First-principles data

CdPbSeTe in R3m, +1.6% uniaxial deformation along [0001] / revTPSS / strain energy: 0.918 meV/atom / uniaxial stress σ (positive in tension): 0.669 GPa
Zr3GeO8 in I-42m, +0.8% isotropic strain within the (001) plane / DFT (PBE) / strain energy: 1.799 meV/atom / avg. in-plane stress (+ = tension): 3.511 GPa
NaH2AlCO5 in Imma, under uniaxial strain of +2% in the [001] direction, other dimensions fixed / DFT (PBEsol) / strain energy: 0.973 meV/atom / uniaxial stress σ (positive in tension): 2.069 GPa
8H-SiC in P63mc, -0.75% uniaxial strain along [11-20] / GFN1-xTB (tight binding) / strain energy: 0.701 meV/atom / uniaxial stress σ (positive in tension): -2.661 GPa
AlInCu2O4 in C2/m, [001], [010] shear strain component = +1.5% / SevenNet-0 (machine-learned potential) / strain energy: 0.528 meV/atom / shear stress σs: 0.920 GPa
GeF2 in Pnma, +3% biaxial strain in the (010) plane, other dimensions held / DFT-LDA / strain energy: 3.592 meV/atom / avg. in-plane stress (+ = tension): 1.243 GPa
In4Te2SeS, sheet, +1.5% uniaxial strain along a shortest lattice vector / DFT (PBE) / strain energy: 0.833 meV/atom / 2D uniaxial stress σ (positive in tension): 0.622 N/m
Ta2SnMgO8 in Amm2, +1% isotropic strain within the (010) plane / AM05 / strain energy: 1.229 meV/atom / avg. in-plane stress (+ = tension): 1.544 GPa